Computed values

Calculations on cyclo-[C(CHC)CHCHCHCH] on Al-terminated Ni2Al3(10-11) with rev-vdW-DF2 (remark: this method missed its lab check) yield an E_f (vs. CH4(g), H2(g)) of 6.70 eV.